Simulation summary

SrPb$_{3}$TiVO$_{8}$ in No. 38 / r2SCAN / average distance between Ti and its 6 nearest neighbours: 1.968 Å